Simulation summary

crystal & system & functional & remark & result \\
\hline
amorphous InGaZnO$_4$ with 6.9 OH/nm² & band of the antisymmetric C-H stretch of CH3 bonded to Al (4 modes per cell) at the reacting site after the step O-H* + AlMe3 → O-AlMe2* + CH4, 1.2 nm² cell & DFT (PBEsol) & not checked against measurements; one small patch, and a learned potential made the glass; the product may have lower forms; rough, from few k-points & infrared intensity per cell, sum of the two in-plane polarizations 73 km/mol \\
reaction Al(Me-amd)I* → AlI* + Me-amd* on Al-terminated NiAl(100) & Me-amd: N,N'-dimethylacetamidinate & harmonic transition-state theory on r2SCAN+rVV10//rev-vdW-DF2 & the same calculation in rev-vdW-DF2 missed its lab check on barriers & log10 of the forward rate constant in s⁻¹ at 200 °C 5.8; log10 of the forward rate constant in s⁻¹ at 300 °C 7.2; log10 of the forward rate constant in s⁻¹ at 400 °C 8.2 \\
In-Zn-O in the amorphous phase (In:Zn at. ratio 5:1) & O atom (bonded to 3 In; 2.55 Å from the defect) at an O vacancy holding one H (charge +1; as H on metal; the missing O was bonded to 4 In; nearest metals In at 2.1 Å, In at 2.2 Å, In at 2.2 Å, In at 2.4 Å and In at 3.8 Å) & r2SCAN meta-GGA & not checked against measurements; a learned potential made the glass; includes a lasting rearrangement of the glass; without the cell's charged background, about 0.2 eV higher per unit of positive charge; with the core hole its sign may differ & O 1s binding energy shift in the initial-state approximation, relative to the O mean in the pristine film 0.11 eV; initial-state oxygen 1s core-electron binding energy minus that of the same atom without the defect -0.01 eV \\
amorphous SiO$_2$ with 4.1 OH groups/nm² & C atom (in C4H10AlO; bonded to 3 H and Al) of the adsorbed product of the step O-H* + AlMe2(OiPr) → O-AlMe(OiPr)* + CH4, coverage 0.69 per nm² & PBEsol ΔSCF on r2SCAN+rVV10 geometries & its lab check passed, but had no case like this; one small patch, and a learned potential made the glass; the surface is metastable, as it has a lower form; the product may have lower forms & C 1s binding energy (referenced to the vacuum level of the adsorbate-free surface, calibrated to one measured line) 289.21 eV \\